DFT results

WC gives NNb2Zr (P4/nmm, tetragonal) (remark: doubtful: the average over energy may be far from the value at the Fermi level itself, and can even change the other way) a density of states within about 0.2 eV of the Fermi energy of 0.739 states/eV per atom. r2SCAN+SOC predicts that AgAu4Sn3 (Pmm2, orthorhombic) has a density of states within about 0.2 eV of the Fermi energy of 0.374 states/eV per atom. HSE12 gives Ru2Ta (Cmmm, orthorhombic) a density of states within about 0.2 eV of the Fermi energy of 0.621 states/eV per atom, an isotropic shear modulus μ (Hill approximation) of 111.9 GPa, a VRH Young's modulus of 297.9 GPa, a Poisson's ratio (Voigt–Reuss–Hill average) of 0.331, a longitudinal wave speed cL in a polycrystal of 5.551 km s⁻¹ and a polycrystalline transverse sound velocity of 2.791 km s⁻¹. r2SCAN predicts that GaRh3 (P63/mmc, hexagonal) has a density of states within about 0.2 eV of the Fermi energy of 0.714 states/eV per atom. WC gives N2NiY2 (I4/mmm, tetragonal) a density of states within about 0.2 eV of the Fermi energy of 0.247 states/eV per atom. SG4 gives AlGeZn3 (P63mc, hexagonal) (remark: doubtful: the k-mesh, or the interpolation on it, may be too coarse) a density of states within about 0.2 eV of the Fermi energy of 0.280 states/eV per atom. LDA gives S3SeTe2Zr3 (P31m, trigonal) a density of states within about 0.2 eV of the Fermi energy of 0.201 states/eV per atom. optB88-vdW gives HfScAg8 (P4/m) a density of states within about 0.2 eV of the Fermi energy of 0.255 states/eV per atom. HSE06 predicts that BiIn4Sb3 (I4mm, tetragonal) (external pressure of 0.5 GPa) has a density of states within about 0.2 eV of the Fermi energy of 0.216 states/eV per atom. r2SCAN+D4 predicts that AgInSe2 (R-3m, rhombohedral) (+1.5% biaxial strain parallel to (11-20), zero out-of-plane strain) has a density of states within about 0.2 eV of the Fermi energy of 0.200 states/eV per atom, an average Fermi velocity of 3.324 10⁵ m/s, an E_strained − E_unstrained of 4.589 meV per atom and an avg. in-plane stress (+ = tension) of 2.096 GPa. PBEsol gives Al2ZnZr (P4/mmm, tetragonal) a density of states within about 0.2 eV of the Fermi energy of 0.250 states/eV per atom, an unscreened plasma energy averaged over polarisation directions of 5.523 eV, an in-plane Drude plasma frequency of 5.410 eV, an unscreened plasma frequency along c of 5.743 eV, a ρ × λ (directional average) of 14.84 10⁻¹⁶ Ω m² and a (ρλ)_ab of 15.38 10⁻¹⁶ Ω m². r2SCAN+D3(BJ)-ATM gives HfSiZn2 (P4/mmm, tetragonal) a density of states within about 0.2 eV of the Fermi energy of 0.275 states/eV per atom, an average Fermi velocity of 8.110 10⁵ m/s, an unscreened plasma energy averaged over polarisation directions of 6.224 eV, an in-plane Drude plasma frequency of 6.555 eV, an unscreened plasma frequency along c of 5.501 eV and a ρ × λ (directional average) of 12.89 10⁻¹⁶ Ω m².